Simulation summary

BaCuNi in P-6m2, #187, on the lattice of BaNiZn | LDA | computed energy gap: 0.00 eV
ordered Al$_{0.5}$Ga$_{1.5}$O$_{3}$ in Pc, #7 | r2SCAN | largest normal-mode wavenumber at the simulation cell's Brillouin-zone center: 756.2 cm-1 | mixing energy relative to Ga$_{2}$O$_{3}$ and Al$_{2}$O$_{3}$ in the Pbcn structure: 2.606 meV per atom
CV$_{2}$ in P-3m1, #164, -1.2% uniaxial strain along [11-20] | rVV10 (remark: doubtful) | Fermi velocity averaged over the Fermi surface: 2.067 10⁵ m/s
Cu$_{2}$NbSi$_{4}$Ti in P4mm, #99 | r2SCAN+SOC | average volume per atom: 13.8 Å³/atom
Y4HfZrN6 in C2/m, -1.2% biaxial strain in the (001) plane | LDA | electronic density of states near the Fermi level (within about 0.4 eV): 0.190 states/eV per atom
AgCu$_{2}$Ti in Fm-3m, #225 | OFR2 | formation energy from the elements: 0.00 eV/atom
CuIrRuW in Pmmm, #47 | r2SCAN | formation energy from the elements: 0.06 eV/atom
BaGa$_{2}$Si$_{2}$Sr in P4mm, #99 | r2SCAN | formation energy from the elements: -0.30 eV/atom
AlGa$_{2}$N$_{3}$ in P3m1, #156, +1% uniaxial strain along [0001] | vdW-DF3-opt1 | strain energy per atom: 1.255 meV per atom | σ$_{uniaxial}$ (tensile > 0): 3.708 GPa
HfMo3N4 in I4/mmm | LDA | electronic density of states near the Fermi level (within about 0.2 eV): 0.659 states/eV per atom
Ta6AlGa in Pm-3 | HSE06 (remark: doubtful: it includes the strain energy of another functional's geometry) | formation energy from the elements: -0.15 eV/atom
AlKO$_{4}$Zn$_{2}$ in I-42m, #121 | MACE-MPA-0 (machine-learned potential) | K$_{0}$: 93 GPa
rock-salt InAs in Fm-3m | AM05 | electronic density of states near the Fermi level (within about 0.2 eV): 0.580 states/eV per atom | Fermi velocity averaged over the Fermi surface: 8.320 10⁵ m/s
PtRuNi2Si2 in P4mm | PBEsol | stiffness matrix element C33: 395.1 GPa | stiffness matrix element C44: 86.77 GPa | Poisson's ratio from the Hill-averaged bulk and shear moduli: 0.376
kesterite-type Ag$_{2}$GeS$_{4}$Zn | PET-OMat-S (machine-learned potential) | average volume per atom: 22.1 Å³/atom
AlCaLaPt in R3m, #160 | r2SCAN | computed energy gap: 0.00 eV
copper monosulfide in P6$_{3}$mc, #186 | r2SCAN | lattice constant a: 3.636 Å | cell parameter along the c axis: 24.10 Å | ρ: 4.603 g cm⁻³ | mean nearest-neighbor separation: 2.234 Å | shortest S nearest-neighbour distance: 2.229 Å | distance from S to its farthest first-shell neighbor: 2.244 Å; vs measured: CuS (covellite, P63/mmc): density 4.6 g/cm³
CGe$_{2}$Sn in R3m, #160, +2% biaxial strain in the (0001) plane, other dimensions held | r2SCAN+SOC | electronic density of states near the Fermi level (within about 0.2 eV): 0.049 states/eV per atom
HfMo$_{3}$V$_{4}$ in P4/mmm, #123 | SCAN | electronic density of states near the Fermi level (within about 0.2 eV): 1.133 states/eV per atom
L12 NbRh$_{3}$, +3% biaxial strain in the (110) plane, other dimensions held | HSE06 | lowest q = 0 optical phonon frequency ν$_{opt}$ (minus sign if imaginary): 98.65 cm-1
erbium aluminate in R-3c, #167 | TASK (remark: doubtful) | direction-averaged hole mass m$_{h}$ (harmonic mean): 3.667 m_0
Cd$_{3}$S$_{3}$Se$_{2}$Zn$_{2}$ in R3m, #160 | Stillinger-Weber (force field) | stiffness matrix element C44: 35.23 GPa | Poisson's ratio from the Hill-averaged bulk and shear moduli: 0.257 | longitudinal wave speed c$_{L}$ in a polycrystal: 4.862 km/s | polycrystalline shear wave velocity: 2.780 km/s | Debye temperature from elastic wave velocities: 318.7 K
tristrontium silicate in P-43m, #215, on the lattice of Ba3SiO5 | evGW0@r2SCAN | computed min. direct gap: 4.749 eV
Ga$_{5}$InSb$_{6}$ in P3m1, #156 | r2SCAN (remark: doubtful: the gap is so narrow that the bands may be crossed or inverted) | computed min. direct gap: 0.088 eV
L12 Pd$_{3}$V | HSE06 | net spin moment: 0.54 μB/atom
LaPtNiAl in R3m | vdW-DF-cx | formation energy from the elements: -0.79 eV/atom
Pb$_{3}$Si$_{2}$Sn$_{5}$ in Cm, #8 | PET-MAD-S 1.6 (machine-learned potential) | formation energy from the elements: 0.18 eV/atom
PbTa$_{2}$ in I4/mmm, #139, -2.4% biaxial strain in the (110) plane | r2SCAN (remark: without LO-TO splitting) | highest-frequency Γ mode without LO–TO splitting: 176 cm-1
La3Y2LuSb3As3 in Cm | HSE06 | formation energy from the elements: -1.59 eV/atom
Hf$_{2}$N$_{2}$Se in P6$_{3}$/mmc, #194 | HSE06 | computed energy gap: 1.46 eV
Ag$_{5}$Mg in F-43m, #216 | r2SCAN | K$_{0}$: 86 GPa
NbPd$_{4}$ in I4/m, #87, -1.5% biaxial strain in the (001) plane | r2SCAN | average volume per atom: 15.1 Å³/atom